PtIrHfMg (F-43m) by DFT-r2SCAN -> avg. Bader vol. (Mg) 5.1 Å³, avg. Bader vol. (Hf) 12.2 Å³, avg. Bader vol. (Ir) 24.8 Å³, avg. Bader vol. (Pt) 24.0 Å³
GaMn2Se4 (Fd-3m) by DFT-r2SCAN -> net magnetic moment μ 1.3 μB/atom
SnSr3N (Pm-3m) by r²SCAN+rVV10 -> unscreened Drude plasma energy 2.49 eV, lowest-energy plasmon 7.01 eV, solar absorptance of an opaque sample 69 %, visible transmittance T_vis at a film thickness of 10 nm 75 %, average interband contribution to Im(ε) in the 800–2500 nm range 10
Y8CSe4S3 (R-3m) by DFT-r2SCAN -> ε″ (interband, 0.5 eV) 50, ε″ (interband, 0.75 eV) 28, ε″ (interband, 1 eV) 19, ε″ (interband, 1.25 eV) 16, ε″ (interband, 1.5 eV) 13, ε″ (interband, 2 eV) 4.6
rhenium nitride tetrachloride (I4) by r²SCAN+rVV10 -> avg. Bader vol. (Re) 11.3 Å³, avg. Bader vol. (N) 14.3 Å³, avg. Bader vol. (Cl) 27.3 Å³
RhZnKF6 (Imma) by DFT-r2SCAN -> b-axis electron effective mass 1.1 mₑ, a-axis electron effective mass 15 mₑ, electron mass parallel to the c-axis 29 mₑ
Ca3Ir2Ge4 (C2/m) by DFT-r2SCAN -> Ir 5d orbital occupancy per atom 8.2, DOS-weighted average of E − E_F over occupied Ir 5d states -3.05 eV, Ge 4s orbital occupancy per atom 1.6, DOS-weighted average of E − E_F over occupied Ge 4s states -8.86 eV, Ge 4p orbital occupancy per atom 3.2, DOS-weighted average of E − E_F over occupied Ge 4p states -3.14 eV
SnIrP (P2_1/c) by DFT-r2SCAN -> avg. Bader vol. (Ir) 20.2 Å³, avg. Bader vol. (Sn) 20.0 Å³, avg. Bader vol. (P) 16.9 Å³
Rb3TlV2O8 (P-3m1) by DFT-r2SCAN -> cell volume per atom 17 Å³/atom
SbICl4 (P1) by r²SCAN+rVV10 -> conduction-band density-of-states effective mass 2.5 mₑ, effective density of states in the conduction band at 300 K 1e+20 cm⁻³, energy separation to the next conduction band 2.93 eV, m_h* 0.48 mₑ, density-of-states mass m_d* for holes 4.6 mₑ, valence-band effective DOS at 300 K 2.5e+20 cm⁻³
Pu4Cs3Cl12 (Im-3) by r²SCAN+U -> μ_Pu 5.32 μ_B
Pd7Hf3 (C2/m) by DFT-r2SCAN -> shortest Hf–Pd bond length 2.73 Å
Pd5Sc2Si3 (Cmc2_1) by DFT-r2SCAN -> plasma frequency 2.33 eV, r.m.s. Fermi speed 2.66 ×10⁵ m/s, ρλ 25.8 ×10⁻¹⁶ Ω m², smallest principal plasma frequency 1.20 eV, maximum Drude plasma frequency 3.26 eV, ρ_0λ along the best axis 13.6 ×10⁻¹⁶ Ω m²
Sc6As5P (C2/m) by DFT-r2SCAN -> modulus of rigidity 62.1 GPa, E-modulus 153 GPa, ν 0.23, crystallographic density D_x 4.62 g/cm³, bulk modulus B 93.4 GPa, A_U 0.35
Fe2Na8O7 (P2_1/c) by r²SCAN+U -> E_f -1.7 eV per atom
Al4CuCo3 (P4/mmm) by DFT-r2SCAN -> avg. Bader vol. (Co) 18.3 Å³, avg. Bader vol. (Cu) 17.0 Å³, avg. Bader vol. (Al) 5.6 Å³
Cd2Pd3Na3 (P-62m) by DFT-r2SCAN -> avg. Bader vol. (Na) 10.3 Å³, avg. Bader vol. (Pd) 28.8 Å³, avg. Bader vol. (Cd) 19.3 Å³
Sc6Pt5Ge (P2/m) by DFT-r2SCAN -> avg. Bader vol. (Sc) 10.3 Å³, avg. Bader vol. (Pt) 25.9 Å³, avg. Bader vol. (Ge) 22.9 Å³
PdNbS2 (P6_3/mmc) by DFT-r2SCAN -> ε″ (interband, 3 eV) 9.0, ε″ (interband, 5 eV) 11
CsKHfSe3 (C2/c) by r²SCAN + spin-orbit coupling -> valence-band spin splitting Δ_v 0.00 meV, spin-splitting parameter α of the valence band 0.00 eV Å, conduction band spin-splitting energy 0.00 meV, spin-splitting strength α in the conduction band 0.00 eV Å
TiYSb (I4/mmm) by DFT-r2SCAN -> cell volume per atom 24 Å³/atom
FeTaTi4 (C2/m) by DFT-r2SCAN -> plasma frequency 3.31 eV, r.m.s. Fermi speed 2.75 ×10⁵ m/s, ρλ 13.4 ×10⁻¹⁶ Ω m², smallest principal plasma frequency 2.62 eV, maximum Drude plasma frequency 3.92 eV, ρ_0λ along the best axis 9.58 ×10⁻¹⁶ Ω m²
VTi2Sr3O8 (P-3m1) by r²SCAN+U -> energy above the convex hull 92 meV atom⁻¹, crystallographic density D_x 4.50 g/cm³
NiAuBi2 (P-3m1) by DFT-r2SCAN -> mean Bader effective charge Q_B of Ni -0.13 e, mean Bader effective charge Q_B of Au -0.55 e, mean Bader effective charge Q_B of Bi 0.34 e
AgScC2O6 (C2/c) by DFT-r2SCAN -> Ag 4d orbital occupancy per atom 9.9, DOS-weighted average of E − E_VBM over occupied Ag 4d states -1.54 eV, Sc 3d orbital occupancy per atom 1.1, DOS-weighted average of E − E_VBM over occupied Sc 3d states -4.36 eV, C 2p orbital occupancy per atom 1.4, DOS-weighted average of E − E_VBM over occupied C 2p states -6.75 eV
AgLiS4O14 (P-1) by r²SCAN shifted to the HSE06 gap -> refractive index at 589 nm in a direction 49° from the b axis 1.63, refractive index at 589 nm in a direction 48° from the b axis 2.31, refractive index at 589 nm at 31° to the c axis 2.91
InNaCl3 (R3) by r²SCAN + spin-orbit coupling -> valence-band spin splitting Δ_v 2 meV, conduction band spin-splitting energy 0.00 meV, spin-splitting strength α in the conduction band 0.06 eV Å
MnLiP (P4/nmm) by DFT-r2SCAN -> effective mass of electrons in the (001) plane 1.7 mₑ, electron mass parallel to the c-axis 6.2 mₑ
Ni5AgTe8 (F-43m) by DFT-r2SCAN -> cell volume per atom 23 Å³/atom
Sn2MgBa3 (Ibam) by DFT-r2SCAN -> shortest Mg–Sn bond length 3.08 Å, shortest Ba–Sn bond length 3.47 Å
InMg3Ca4 (R-3m) by DFT-r2SCAN -> DOS(E_F) 0.70 per eV per atom
PbCuO2Cl (Cmcm) by DFT-r2SCAN -> conduction-band density-of-states effective mass 11 mₑ, effective density of states in the conduction band at 300 K 8.7e+20 cm⁻³, energy separation to the next conduction band 0.00 eV, m_h* 1.3 mₑ, density-of-states mass m_d* for holes 3.6 mₑ, valence-band effective DOS at 300 K 1.7e+20 cm⁻³